SG4 gives BaSrTe2 [R-3m] (+3% uniaxial strain along [11-20], other dimensions held) an energy relative to the unstrained cell of 5.812 meV/atom and a uniaxial stress, positive in tension of 1.586 GPa.